First-principles data

Calculations on orthorhombic copper germanium selenide (ε_biax = +1% in the (001) plane, all other strains zero) with PBEsol (remark: doubtful) yield a half-trace of the in-plane stress tensor (compression negative) of 1.404 GPa.
Calculations on TaMoN (space group I-4m2) with r2SCAN (remark: doubtful) yield a density of states N(E) averaged over approximately EF ± 0.2 eV of 0.239 states/eV per atom.
Calculations on ordered MgSe0.8Te0.2 (space group No. 44) with PBEsol yield a calculated minimum direct band gap of 1.841 eV.
With PBE+D3, we obtain for LiBaAs (space group No. 187) a calculated minimum direct band gap of 0.666 eV.
Calculations on NaSb (space group P63/mmc) with r2SCAN yield a density of states N(E) averaged over approximately EF ± 0.2 eV of 0.694 states/eV per atom and a ΔE relative to P21/c of 725.5 meV/atom.
With HSE06@PBE, we obtain for CaSnF4 (space group R-3m) a calculated electronic band gap of 4.53 eV.
Calculations on Sc5InN6 (space group No. 12) (-0.5% (100) biaxial strain) with WC yield an E_strain of 0.819 meV/atom and a half-trace of the in-plane stress tensor (compression negative) of -2.300 GPa.
With optB88-vdW, we obtain for Ir2ZnSi2 (space group No. 164) (+0.5% (0001) biaxial strain) a density of states N(E) averaged over approximately EF ± 0.2 eV of 0.316 states/eV per atom.